DFT results

ωB97M-V//ωB97X-D3(BJ) run on gas-phase dissociation VH(OEt)3⁺ (rearranged) → VH(OEt)2⁺ + OEt (remark: not checked against measurements; a structure keeps a stray imaginary mode) finished: ΔE_diss(0 K) = 4.53 eV
rev-vdW-DF2 run on RuCl2(CO)3 adsorbed on Al-terminated RuAl(100) precovered with 5.6 CH3 per nm², 1.07 nm² cell (remark: the layer rearranges into a higher form than its reference, and a lower one may exist) finished: d_min(C–Al), adsorbate C to surface Al = 2.15 Å, d_min(O–Al), adsorbate O to surface Al = 2.04 Å, d_min(Cl–Al), adsorbate Cl to surface Al = 2.34 Å, largest Ru-C bond length inside the adsorbate = 1.93 Å, largest C-O bond length inside the adsorbate = 1.24 Å, largest Ru-Cl bond length inside the adsorbate = 2.54 Å
DFT (LDA) run on polar orthorhombic (Pca21) HfO2 with Sc on 3.12% of the cation sites and V on 3.12% of the cation sites, stress-free, one quasi-random Hf30ScVO64 cell, uniform polarization reversal with the polar and spacer layers swapping roles (remark: not checked against measurements) finished: energy offset of the reversed-polarization state from the starting state, without dopant migration = -0.5 meV per formula unit, half of the polarisation reversal 2P_s along the c-axis = 54.6 μC/cm²
hybrid DFT (HSE06) run on Ga7AlAs8 (F-43m), interstitial Mo, an ordered alloy finished: Mo–Ga nearest-neighbour bond length for charge +2 = 2.57 Å, Mo–Ga nearest-neighbour bond length for charge +1 = 2.54 Å, Mo–Ga nearest-neighbour bond length for charge 0 = 2.53 Å
r²SCAN on HSE06 geometries run on monoclinic HfO2 (P21/c), Ba on Hf's site next to Zr on Hf's site, charge -1, spin 1/2, about C1 symmetry, nucleus: O with 2 Hf at 2.00 to 2.07 Å, 1 O at 2.04 Å and 1 Ba at 2.45 Å, 2.04 Å from the atom with the most spin (remark: this charge is never the stable one; in a test radical the isotropic part was over 25% off the all-electron value) finished: ¹⁷O Fermi contact term = -84.5 MHz, A_dip(¹⁷O) (A∥ = A_iso + 2A_dip) = -71.9 MHz
r²SCAN+rVV10//rev-vdW-DF2 run on surface reaction HCOOH* → COOH* + H* over Rh(111) in the presence of 1.3 adsorbed acac groups per nm², 1.57 nm² cell, acac: acetylacetonate (remark: the same calculation in rev-vdW-DF2 missed its lab check on clean surfaces' barriers; the slab's lower magnetic state isn't used) finished: Ea from the adsorbed reactant = 0.42 eV, reverse activation barrier from the separately adsorbed products = 1.26 eV
r²SCAN with half a core hole run on a-GaZnO (Ga:Zn = 1:2), O atom (neighbours Ga at 1.85 Å (which has 4 O), Zn at 2.02 Å (4 O), Zn at 2.03 Å (4 O), Zn at 2.20 Å (4 O); 2.89 Å from the defect) at an O vacancy (charge 0; the missing O was bonded to 2 Ga and 1 Zn; nearest metals Ga at 1.5 Å, Ga at 1.6 Å, Zn at 2.0 Å, Zn at 2.7 Å and Zn at 3.6 Å) (remark: such values missed their lab check; a learned potential made the glass) finished: oxygen K-edge absorption threshold shift ΔE relative to the same atom in the absence of the defect = -0.26 eV, shift of the intensity-weighted mean energy of the O K-edge absorption vs. the same atom with the defect absent = -0.08 eV
HSE06 on r²SCAN geometries (VASP) run on Si (P63/mmc), Hf on Si's site at the I3 (T2) stacking fault on (0001), charge 0 (remark: not checked against measurements; a lower structure may be missing) finished: E_seg at the site nearest the fault plane, negative for binding = 0.236 eV, segregation energy at the lowest-energy site near the fault (negative = bound) = -0.025 eV
r²SCAN on r²SCAN+rVV10 geometries run on Mo(110) with half a monolayer of O adsorbed at three-fold hollows in a (2×1) pattern, C atom (in C4H9O; bonded to 3 H and C; one of 3 alike) of reacted Hf(OtBu)4 (split into C12H27HfO3 (on O) and C4H9O (on Mo)), adsorbate coverage of 0.55 per nm² (remark: other products may be lower) finished: C Bader charge (ground state) = -0.03 e, net Bader charge of the core-ionized carbon atom, core-hole charge included = -1.16 e, Bader electron gain ΔN of the adsorbate in response to core ionization (overestimates the transferred charge) = 0.36, CLS_max − CLS_min for C 1s over like atoms (initial state) = 0.21 eV
DD-r²SCAN run on zinc-blende indium phosphide, Ta_{In}, net spin moment: 0 μB for charge +2, 1 μB for charge +1 finished: transition level ε(2+/+) measured from the VBM = 0.57 eV, transition level ε(2+/+) measured down from the CBM = 0.90 eV
PBEsol ΔSCF on r²SCAN+rVV10 geometries run on anatase TiO₂(001) hydroxylated to 4.7 terminal OH groups/nm², F atom (bonded to B; one of 3 alike) of intact adsorbed BF3, adsorbate coverage of 0.78 per nm² (remark: its lab check passed, but had no case like this; the real surface's full reconstruction is left out) finished: F 1s BE (vs. E_vac of the adsorbate-free surface, one-point calibration to experiment) = 691.07 eV
r²SCAN+rVV10 run on Nb adatom on free-standing O-doped 1H-WSe₂ monolayer (one upper-face Se replaced by O), at its most stable site (remark: at its deepest site the atom has taken the place of one W, which it pushed off; a lower state that displaces an atom of the sheet isn't counted) finished: distance of closest approach between Nb and W atoms = 2.54 Å